Crystal  System  Theory  Ta-F distance (bond that the reaction breaks) [Å]  Ta-F Mayer bond order (bond that the reaction breaks)  In-C distance (bond that the reaction breaks) [Å]  In-C Mayer bond order (bond that the reaction breaks)  Ta-C distance (bond that the reaction forms) [Å]  Ta-C Mayer bond order (bond that the reaction forms)
product complex of the vapor-phase ligand redistribution TaF5 + In(CH3)3 → Ta(CH3)F4 + In(CH3)2F  singlet  ωB97X-D3(BJ)  2.08  0.52  4.97  0.00  2.15  1.09